When a (10-10) film of SnCu (about 7 Å thick) is calculated with MS2, the work function φ is 4.27 eV.
We ran DFT-PBE on a (10-10) film of YAuSn (about 8 Å thick, with Al for the outermost Sn) and found that its work function φ is 4.32 eV.
We ran DFT (r2SCAN) on the (100) surface of IrPdSi2 (space group Pmn21) (3.5 Å film) and found that its work function φ is 4.73 eV.
We ran DFT (r2SCAN) on the Rb₂Pd₃Se₄ (010) surface (space group Fddd) (11.1 Å film) and found that its work function φ is 4.23 eV.
When a slab cut parallel to the (0001) plane of Fe₃Sn (about 8 Å thick, with Ga for the outermost Sn) is calculated with DFT (r2SCAN), the work function φ is 4.68 eV.
We ran DFT-PBE on the E-phase TiNiSi (100) surface (9.1 Å film) and found that its work function φ is 4.77 eV.
We ran DFT-PBE on the PtPb (101̄0) surface (space group P6₃/mmc) (15.2 Å film) and found that its work function φ is 4.00 eV.
We ran r2SCAN+rVV10 on a freestanding sheet of CuCrBr₄ (space group P2/m) (1 layer) and found that its work function φ is 5.20 eV.